Within DFT-r2SCAN, In₃MgSr₄ (space group No. 166) is found to have a density of states within about 0.4 eV of the Fermi energy of 0.573 states/eV per atom.
Within DFT-PBEsol, Ir₂SrBa₃O₉ (space group No. 164) is found to have a density of states within about 0.4 eV of the Fermi energy of 0.479 states/eV per atom, a DOS spin polarization near EF of -2.74 % and a maximum local spin moment of 1.051 Bohr magnetons.
Within DFT-HSE06, AlAuTi (space group No. 216) is found to have a calculated lowest direct bandgap of 1.249 eV and a hole eff. mass (directional harmonic avg.) of 1.478 m_e.
A (010) film of CdGeN2 (about 14 Å thick (on the ordered crystal's own axes)) was studied in DFT-PBEsol, where its calculated bandgap equals 1.02 eV.
the TiBaO₃(001) surface (space group No. 12) (slab thickness = 18.1 Å) was studied in DFT-r2SCAN, where its calculated bandgap equals 3.55 eV. In the lab, bulk TiBaO3 (tetragonal, P4mm) shows a band gap of 3.26 eV (298 K).
Within DFT-r2SCAN, Cu incorporated on the Au sublattice in AuPd₄Ba₂Ge₃ (space group No. 115) (on 1 of 4 sublattice sites) is found to have a density of states within about 0.4 eV of the Fermi energy of 0.506 states/eV per atom.
the Pd₃Sc₂Mg(101) surface (space group No. 123) (slab thickness = 9.3 Å) was studied in DFT-r2SCAN, where its electron work function equals 3.43 eV.
Within MACE-MPA-0 (machine-learned potential), Ag₃CoZr₄ (space group No. 123) is found to have a mean atomic volume of 19.1 A^3/atom.
Within DFT-r2SCAN, P incorporated on the S sublattice (site 2 of 2) in Na₃BS₃ (space group No. 15) (on 1 of 12 sublattice sites) is found to have a calculated largest eigenvalue gap in the neighborhood of the Fermi level of 1.152 eV and a calculated electronic gap between occupied and empty levels of 1.152 eV.
CuCo₃Y₈S₄ (space group No. 8) was studied in MACE-MPA-0 (machine-learned potential), where its compression modulus equals 76 GPa.
Within DFT-HSE06, the neutral H interstitial in PtBi₂NiO₆ (space group No. 146) (30-site supercell) is found to have a calculated largest eigenvalue gap in the neighborhood of the Fermi level of 1.593 eV, a calculated electronic gap between occupied and empty levels of 1.593 eV, a net spin magnetisation per cell of 5 Bohr magnetons and a maximum local spin moment of 1.728 Bohr magnetons.
Within DFT-r2SCAN, the CrTi₂Zr₂N₅(110) surface (space group No. 107) (slab thickness = 8.7 Å) (remark: not the ground state) is found to have an electron work function of 2.51 eV.
Pb2BiBr (space group R-3m) was studied in PET-MAD-S 1.6 (machine-learned potential), where its mean atomic volume equals 35.7 A^3/atom.
Within r2SCAN+D3(BJ)-ATM, SnGeSSe₃ (space group No. 11) is found to have a formation energy of -0.33 eV per atom.
Within DFT-PBEsol, BaSrFe2Rh2P4 (space group C222) is found to have a longitudinal wave velocity of the polycrystalline aggregate of 5.298 km/s, a S-wave velocity of the polycrystalline material of 3.028 km/s and an elastic Debye temperature θD of 384.4 K.
A (110) thin film of ZnRhRuTi (around 9 angstroms thick, outermost rhodium swapped out for cobalt) was studied in DFT-HSE06, where its density of states within about 0.2 eV of the Fermi energy equals 0.484 states/eV per atom.
the Ga₂InN₂As(010) surface (space group No. 44) (slab thickness = 3.6 Å) was studied in r2SCAN+rVV10, where its density of states within about 0.2 eV of the Fermi energy equals 0.163 states/eV per atom.
Ti4N3 (space group I4/mmm) was studied in DFT-PBEsol, where its formation energy equals -1.73 eV per atom.
Within HSEsol, the IrNb₂HfO₈(010) surface (space group No. 65) (slab thickness = 10.2 Å) (remark: doubtful: the run may have ended in a false, metastable or unconverged electronic or spin state) is found to have an electron work function of 4.44 eV.
Within DFT-r2SCAN, Ga incorporated on the Zn sublattice in Zn₂Ag₅Ca₂ (space group No. 123) (on 1 of 8 sublattice sites) is found to have a length of lattice vector a of 4.357 Å, a cell length c of 9.574 Å, an average distance from the dopant site to its 5 nearest neighbors of 2.584 Å and a change in cell volume per atom of 0.197 %.
Co substituting for Ni in SrNiCu2Ga4 (space group R-3m) (1 in 4) was studied in SG4, where its density of states within about 0.4 eV of the Fermi energy equals 0.390 states/eV per atom.
the CoPd₂K₂S₄(110) surface (space group No. 69) (slab thickness = 5.3 Å) was studied in DFT-PBEsol, where its surface energy equals 0.76 J/m2.
the Pd₅Se(100) surface (space group No. 12) (slab thickness = 11.5 Å) was studied in DFT-PBEsol, where its electron work function equals 4.73 eV.
Within DFT-PBEsol, Zn substituting for Ni in Ni2GaSi (space group P4/mmm) (1 in 16) is found to have a density of states within about 0.4 eV of the Fermi energy of 0.274 states/eV per atom.